Calculated properties

With transition-state theory on r2SCAN+rVV10, we obtain for the reaction C4H11O3Si* + H2 → Si(nBu)(OH)3 + H* at a full inhibitor layer of butyltrihydroxysilane (bound by Si(nBu)(OH)3 + NH2* → SiC4H11O3* + NH3; 3.4 per nm²) on amorphous Si$_3$N$_4$ film surface with NH$_2$ and NH site densities of 4.3 and 4.3 nm⁻², respectively (1.16 nm² cell, gas at 10 Pa) (remark: this method missed its lab check on layers' densities and losses; its edge-sharing tetrahedra may be unusually reactive; one patch of a glass that a learned potential made; the slab has a lower form) a log10 of the net turnover frequency in s⁻¹ at 150 °C, neglecting competing reactions of -31.7, a log10 of the net turnover frequency in s⁻¹ at 250 °C, neglecting competing reactions of -25.2, a log10 of the net turnover frequency in s⁻¹ at 350 °C, neglecting competing reactions of -20.8 and a log10 of the net turnover frequency in s⁻¹ at 450 °C, neglecting competing reactions of -17.6.
Calculations on the reaction Mo(CO)6 → Mo(CO)5* + CO* at a full inhibitor layer of 1,3-dimethylimidazol-2-ylidene (bound by IMe → C5H7N2* + ½ H2; 3.4 per nm²) on clean (100) surface of TiN (1.78 nm² cell, gas at 10 Pa) with transition-state theory on optB88-vdW//r2SCAN+rVV10 (remark: not checked against measurements; a product has no bond to the surface, and might desorb; an unconfirmed saddle; its electronic state is in doubt; the adsorbed precursor is ionized, so this holds only at about one per cell; the product can fall back, so it assumes a further step that takes 1 s; with estimated vibrations) yield a log10 of the net turnover frequency in s⁻¹ at 150 °C, neglecting competing reactions of -5.4, a log10 of the net turnover frequency in s⁻¹ at 250 °C, neglecting competing reactions of -7.4 and a log10 of the net turnover frequency in s⁻¹ at 350 °C, neglecting competing reactions of -8.7.
Calculations on the reaction Ru(tmm)(CO)3 → C7H5O3Ru* + H* (by C-H scission; Ru(tmm)(CO)3 = tricarbonyl(trimethylenemethane)ruthenium) at a full inhibitor layer of butyl(dimethylamino)dimethylsilane (bound by SiMe2(nBu)(NMe2) → SiC8H20N* + ½ H2; 1.9 per nm²) on pristine Ru(0001) (1.57 nm² cell, gas at 10 Pa) with transition-state theory on rev-vdW-DF2//r2SCAN+rVV10 (remark: not checked against measurements; a higher saddle may lie on the way; from a constrained structure, not a true saddle; no path to this product was searched; the inhibitors move aside, over an unknown barrier; the rate leaves out the wait in a deeper state, so may be far too fast; the top may be a constrained point on the way into the layer; with estimated vibrations) yield a log10 of the net turnover frequency in s⁻¹ at 150 °C, neglecting competing reactions of -4.1, a log10 of the net turnover frequency in s⁻¹ at 250 °C, neglecting competing reactions of -3.6 and a log10 of the net turnover frequency in s⁻¹ at 350 °C, neglecting competing reactions of -3.3.
With transition-state theory on ωB97M-V//r2SCAN+rVV10, we obtain for the reaction O-H* + Ir(MeCp)(chd) → O-Ir(MeCp)(chd·H)* (Ir(MeCp)(chd) = (1,3-cyclohexadiene)(methylcyclopentadienyl)iridium) at a full inhibitor layer of (dimethylamino)trimethylsilane (bound by SiMe3(NMe2) + H* → SiC3H9* + C2H7N; 2.8 per nm²) on amorphous SiO$_2$ with 4.1 OH per 100 Å² of surface (1.45 nm² cell, gas at 10 Pa) (remark: not checked against measurements; from a constrained structure, not a true saddle; one patch of a glass that a learned potential made; the slab has a lower form; with estimated vibrations) a lg(k/s⁻¹) for the reaction starting from the adsorbed state, 250 °C of -42.0.